| crystal | system | theory | remark | TS O···C distance (bond cleavage) [Å] | absolute value of the transition-state imaginary frequency, frozen slab [cm^-1] | net adsorbate charge at the transition state from Bader analysis [e] | zero-point energy contribution to the forward activation barrier [eV] |
|---|---|---|---|---|---|---|---|
| the reaction HCOOH* → CHOH* + O* on Ir(100) | - | rev-vdW-DF2 | - | 1.89 | 362 | -0.55 | -0.03 |
| HCOOH* → CHOH* + O* on Rh(211) precovered with 2.8 CH$_2$CHCH$_2$/nm² | slab cell with a surface area of 1.07 nm² | rev-vdW-DF2 | the barrier may be too high, as the path starts above the reactants' lowest state; the layer rearranges into a higher form than its reference, and a lower one may exist | 2.01 | 358 | -0.66 | -0.05 |